First-principles data

Within DFT-PBEsol, Ag2 Ga1 In1 Pt4 (#123) (ε_biax = +1% in the (001) plane) is found to have a near-Fermi-level density of states (DOS, window half-width ≈ 0.4 eV) of 0.284 states/eV per atom, an E_strained − E_unstrained of 1.511 meV atom⁻¹ and a mean biaxial stress (tension positive) of 1.493 GPa.
Within DD-RSH-CAM, Ca2 O8 Sn1 Ti2 (#12) ([001] axis strained uniaxially by -3%) is found to have a computed E_g^dir of 6.655 eV.